DFT results

Sr2Zn3O5 (space group Immm, orthorhombic) by HSE → theoretical Eg (direct) 2.61 eV
SnB2O3F2 (space group P31m) by r²SCAN → modulus of rigidity (G) 52 GPa, elastic modulus 122 GPa
inverse spinel Zn2SnO4 (space group Imma), neutral Zn vacancy, Zn-rich by r²SCAN → ΔEf 5.69 eV
Lu2Te4O11 (space group C2/c, monoclinic) by HSE → assured electron DOS mass mde calculated with the HSE06 hybrid functional 6.00 m_e, HSE06 minimum same-k energy spacing from the lowest conduction band to the next near the conduction band minimum (up to 5 eV) 0.02 eV